DFT results

With LDA, we obtain for SrPbScBiO6 in R3 (remark: doubtful: it includes the strain energy of another functional's geometry) an energy of mixing ΔE$_{mix}$ (reference states: Sr$_{2}$ScBiO$_{6}$ and Pb$_{2}$ScBiO$_{6}$, both in space group R-3) of -2.579 meV atom⁻¹.